First-principles data

rutile-type GeO2(110) with an Os(0001) overlayer by r²SCAN+rVV10 (remark: this method failed a lab check: a work of adhesion's change between two substrates) => ideal work of separation (W_sep) 1.39 J m⁻², W_adh (upper limit 2 × metal surface energy) 1.39 J m⁻², contact angle (CA) 128 °
Cu(001) on VSi2(11−21) (C40 structure) by r²SCAN+rVV10 => ideal work of separation (W_sep) 3.13 J m⁻², W_adh (upper limit 2 × metal surface energy) 3.13 J m⁻², contact angle (CA) 57 °, interface spacing 1.75 Å
P-3m1 La2O3(0001)/F-43m AlP(111)A interface by r²SCAN+rVV10 => separation work 1.88 J m⁻², minimum interfacial distance 1.84 Å, interface dipole (ID) -1.57 eV
I-43m Li3NbO4(110) on P212121 BaSiO3(001) by r²SCAN+rVV10 => separation work 0.88 J m⁻², minimum interfacial distance 1.81 Å, interface dipole (ID) 0.85 eV